DFT results

* triclinic C8H12N4 in P-1, triclinic, under uniaxial strain of +2.4% in the [001] direction: HSE06+D3 theoretical direct gap Eg,dir 4.939 eV
* orthorhombic GeI3F in Pnma, orthorhombic, at 4.5 gigapascals: B3PW91 theoretical direct gap Eg,dir 3.058 eV
* rhombohedral Mo2S3Se in R3m, rhombohedral: HSE06+D3(BJ) theoretical direct gap Eg,dir 1.289 eV
* trigonal Ga3AlTeSe3 in P3m1, trigonal, +1.5% biaxial strain parallel to (0001): r2SCANh theoretical direct gap Eg,dir 1.167 eV
* trigonal PbZn5Se2Te4 in P3m1, trigonal: HSE06 theoretical direct gap Eg,dir 1.312 eV
* rhombohedral MgCd2Zn4Te7 in R3m, rhombohedral, -0.75% biaxial strain parallel to (0001): HSE06 theoretical direct gap Eg,dir 1.768 eV
* monoclinic InGaCl6 in C2, monoclinic, lattice fixed to that of InAlCl6: HSE06+D3 theoretical direct gap Eg,dir 5.320 eV, G_VRH 7.54 GPa, E_Hill 19.53 GPa, Poisson's ratio from the Hill-averaged bulk and shear moduli 0.295
* monoclinic CsKI2O6 in Pm, monoclinic, +1.5% biaxial strain parallel to (001), zero out-of-plane strain: vdW-DF-cx theoretical direct gap Eg,dir 3.072 eV
* tetragonal magnesium oxide (MgO) in I4/m, tetragonal: r2SCANh theoretical direct gap Eg,dir 4.763 eV [experimental value: MgO (Fm-3m): band gap = 7.7 eV (approximate)]
* hexagonal zinc cyanamide (ZnCN2) in P6_3/mmc, hexagonal: HSE06 theoretical direct gap Eg,dir 3.280 eV, G_VRH 31.66 GPa, E_Hill 87.24 GPa, elastic stiffness coefficient c11 150.8 GPa, elastic stiffness coefficient c12 71.29 GPa, elastic stiffness coefficient c13 79.42 GPa
* cinnabar (mercury sulfide): PBE0@PBE theoretical direct gap Eg,dir 2.882 eV [experimental value: band gap = 2.0 eV (hexagonal, 300 K)]
* cubic Ba6SnO8 in Fm-3m, cubic, +3% biaxial strain parallel to (001), zero out-of-plane strain: SCAN0 theoretical direct gap Eg,dir 3.575 eV
* hexagonal Na3Sr3Sb2Bi in P-62m, hexagonal: rVV10+U+SOC theoretical direct gap Eg,dir 0.424 eV
* orthorhombic Ge2TiSiO8 in Pmmm, orthorhombic: HSE06 theoretical direct gap Eg,dir 2.988 eV
* orthorhombic Mg3TeSe2 in Immm, orthorhombic, -2% biaxial strain parallel to (010): WC theoretical direct gap Eg,dir 1.012 eV
* rhombohedral LiAg2InCl6 in R3, rhombohedral, lattice fixed to that of LiAg2BiCl6: HSE06 theoretical direct gap Eg,dir 3.434 eV
* C2H18HgN2O12S2 in P-1, at 1 GPa: DD-RSH-CAM+SOC theoretical direct gap Eg,dir 8.560 eV
* Y4OTe5 in C2/m: HSE06 theoretical direct gap Eg,dir 0.340 eV
* BaIn2B2O7 in Cmcm: LDA theoretical direct gap Eg,dir 2.934 eV
* rhombohedral perovskite lanthanum gallate, under +3.6% shear between [0001] and [1-100]: r2SCANh theoretical direct gap Eg,dir 5.435 eV [experimental value: unstrained LaGaO3 (orthorhombic perovskite, Pnma): band gap = 4.4 eV]
* monoclinic Sr2Cu2ZrSe5 in C2/m, monoclinic, under uniaxial strain of +3% in the [010] direction, other dimensions fixed: GW (G0W0 from r2SCAN) theoretical direct gap Eg,dir 0.835 eV
* monoclinic Si2PN3 in P2_1, monoclinic: r2SCAN theoretical direct gap Eg,dir 2.748 eV
* rhombohedral In3Al5As3Sb5 in R3m, rhombohedral: HSE06 theoretical direct gap Eg,dir 0.360 eV
* GaAlPAs in Pmm2: evGW0@r2SCAN theoretical direct gap Eg,dir 2.349 eV